First-principles data

Experiment gives YS (Fm-3m) a = 5.466 Å (NaCl type). rock salt YS was studied in HSE06+D3, where its unit-cell parameter a equals 5.425 Å.